First-principles data

We ran r2SCAN+rVV10 on a C atom (in C5H7NiO2; bonded to H and 2 C) of the adsorbed product of the step Si-H* + Ni(acac)2 → Si-Ni(acac)* + Hacac on Si(100)-(2×1), with one H on each dimer atom (coverage 0.85 per nm²) (remark: the product may have lower forms) and found that its bonded C–H distance is 1.08 Å, its d$_{min}$(C–C) is 1.39 Å, its largest bond length d(C–C) is 1.40 Å and its z coordinate relative to the highest non-hydrogen atom of the slab without adsorbate is 3.6 Å.